Computed values

crystal, system, functional, remark, tilt of the tails from the surface normal [degrees]
"bare tetragonal SrTiO3(001), TiO2-ended", "ordered monolayer of the carboxylic acid C9H18O2 (R-COOH → RCOO* + H*, R = octyl, H* on a surface anion), packing density 3.3 molecules/nm², 1 per supercell", rev-vdW-DF2, this kind of calculation missed its lab check; such tilts were far too large, 56